Computed values

According to PBEsol, InCuNiSn [#25] (on the lattice of AgCuNiSn) has a D(E) averaged from about 0.2 eV below to about 0.2 eV above EF of 0.297 states/eV per atom. At the r2SCAN+rVV10 level, TiS2 [P63/mmc] (-1.5% uniaxial strain along [0001]) shows an elastic strain energy of 0.716 meV/atom and a uniaxial stress (+ tensile, − compressive) of -0.367 GPa. At the PBEsol level, ordered In0.25Ga0.75Se0.75S0.25 [#156] (+2% biaxial strain in the (0001) plane) (remark: doubtful: the gap is so narrow that the bands may be inverted) shows an average electron effective mass of 0.08 m_0. According to PBEsol, Ba3Ru2O7 [I4/mmm] (+1% uniaxial strain along [001]) (remark: doubtful) has a D(E) averaged from about 0.4 eV below to about 0.4 eV above EF of 0.578 states/eV per atom and a maximum local spin moment of 0.692 μ_B. At the LDA level, CO2 [#136] shows a density of 2.992 g/cc, an average nearest-neighbor distance of 1.454 angstrom, a unit-cell parameter a of 4.783 angstrom, a c of 2.135 angstrom and a ⟨d⟩ from the C site to its 6 NNs of 1.681 angstrom. In experiments on CO2 (dry ice, Pa-3), the density is 1560 kg/m³. At the SevenNet-0 (machine-learned potential) level, CoAuSi2 [Pmn21] (remark: doubtful: it relaxed to a cell whose proportions differ from the given one's by over 8%) shows a polycrystalline shear modulus in the Voigt-Reuss-Hill approximation of 28.54 GPa, a polycrystalline Young's modulus (Hill) of 79.98 GPa, a Poisson's ratio νH in the Hill approximation of 0.401, a speed of sound (longitudinal, polycrystalline) of 4.361 km/s, a transverse sound velocity vt of the polycrystalline aggregate of 1.772 km/s and an elastic Debye temperature θD of 246.3 K. At the PBE level, Mo2N [#166] (+0.75% uniaxial strain along [0001]) shows a D(E) averaged from about 0.2 eV below to about 0.2 eV above EF of 0.565 states/eV per atom and a mean Fermi speed of 4.072 10⁵ m/s. According to WC, Sc2In [P63/mmc] (-2.4% biaxial strain in the (10-10) plane) has a D(E) averaged from about 0.2 eV below to about 0.2 eV above EF of 1.336 states/eV per atom, an elastic strain energy of 11.07 meV/atom and a ⟨σ∥⟩ (tension positive) of -3.488 GPa.